{"compound": "α-cristobalite SiO2(101) with 4.9 single silanols per nm²", "system": "band of the bend of OH bonded to Si (mixed with the umbrella of CH3 bonded to Si; the higher in wavenumber of 2 such; one mode per cell) at the reacting site after the step O-H* + SiMe2(NMe2)2 → O-SiMe2(NMe2)* + HNMe2, 1.6 nm² cell", "method": "r2SCAN+rVV10", "remark": "the product may have lower forms", "band composition (share of the assigned motion) [%]": 51}